(100)-oriented Ca2Fe2Ge2C surface (C2/m, monoclinic), Ge-terminated, with Fe beneath by r2SCAN meta-GGA => work function 4.49 eV
Pb0.867Cu0.133S (Fm-3m, cubic), configurationally random alloy by r²SCAN+rVV10 (remark: The cell didn't keep the structure that is given, since its atoms moved up to 1.4 Å from their sites, so its values are those of a distorted form) => volume per atom 25.1 Å³ per atom
orthorhombic Ru2Si3, excess electron self-trapped as a small polaron by r2SCAN meta-GGA (remark: no self-trapped carrier was found) => self-trapping energy 0.00 eV
La3Cu (Cmcm), (021) surface, ending in La over LaCu by r2SCAN meta-GGA => isotropic surface stress f (tensile positive) 0.6 N/m
CoSe (P4/nmm) by r²SCAN+rVV10 => E_exf 29.3 meV/Å^2, exfoliation energy per atom 99 meV per atom, monolayer density of states at the Fermi level 0.80 per eV per atom, monolayer work function 4.80 eV, single-layer thickness (outermost atoms, center to center) 2.92 angstrom
BaCuSi2P3 (P21/m, monoclinic), germanium substitutional on phosphorus, site 4f at 0.38 0.55 0.25 by r²SCAN with HSE06 band edges (remark: further charges may be stable) => unpaired electron count at charge 0 1, unpaired electron count at charge -1 0.00
(111)-oriented YTe2 surface (P4/nmm, tetragonal), Y-terminated, with Te beneath by r²SCAN+rVV10 => work function 4.55 eV
(110)-oriented KBi2CuS4 surface (Cmc21, orthorhombic), S-terminated, with K beneath by r2SCAN meta-GGA => surface energy per unit area 0.42 J/m2